1. a-In–Ga–Zn–O with cation ratio In:Ga:Zn = 4:1:1, In atom (with a share of the trapped electrons; neighbours O at 2.18, 2.19, 2.23 and 2.56 Å; nearest metal In at 2.95 Å; 1.73 Å from the defect) at an O vacancy holding one H (charge -1; as H on metal; the missing O was bonded to 2 In and 1 Ga; nearest metals In at 1.7 Å, In at 1.8 Å, In at 2.1 Å, In at 3.0 Å and In at 3.6 Å): HSE06 on r²SCAN geometries (remark: such values missed their lab check, which had only other elements; a learned potential made the glass; it may ionize in a larger cell; metals trap two of the electrons, and in HSE06 such forms are almost never as stable as charge +1) quadrupole coupling C_Q of ¹¹⁵In 200 MHz, field-gradient asymmetry η 0.64
2. a-In–Ga–Zn–O with cation ratio In:Ga:Zn = 3:1:1, In atom (bonded to 6 O at 2.14 to 2.30 Å), defect-free, quenched sample 2: LAK on r²SCAN geometries (remark: such values missed their lab check, which had only other elements; a learned potential made the glass) quadrupole coupling C_Q of ¹¹⁵In 161 MHz
3. amorphous In-Ga oxide (In:Ga = 3:1), In atom (bonded to 6 O; 3.75 Å from the defect) at an O vacancy holding two H (charge 0; as two H on metals; the missing O was bonded to 2 In and 2 Ga; nearest metals Ga at 2.1 Å, In at 2.1 Å, Ga at 2.2 Å, In at 2.5 Å and Ga at 3.3 Å): HSE06 on r²SCAN geometries (remark: such values missed their lab check, which had only other elements; a learned potential made the glass) quadrupole coupling C_Q of ¹¹⁵In -258 MHz
4. a-InGaZnO4 obtained at a quenching rate of 3 K ps⁻¹, In atom (bonded to 5 O; 3.43 Å from the defect) at interstitial H (charge +1; as a hydroxyl; nearest metals Ga at 2.5 Å, Ga at 2.5 Å, In at 2.7 Å, In at 2.7 Å and In at 3.0 Å): r2SCAN (remark: such values missed their lab check, which had only other elements; a learned potential made the glass) quadrupole coupling C_Q of ¹¹⁵In 309 MHz, field-gradient asymmetry η 0.24